DFT results

Calculations on one Cr adatom on Si(111):F (one F on each surface Si) with r²SCAN+rVV10 (remark: an idealized termination) yield a nearest-neighbor F distance at the lowest-energy site of 2.03 Å, an adatom z coordinate at its ground-state site, with the clean surface's topmost atom at z = 0 of 0.26 Å and an adatom spin moment magnitude (Hirshfeld) at the preferred adsorption site of 4.47 Bohr magnetons.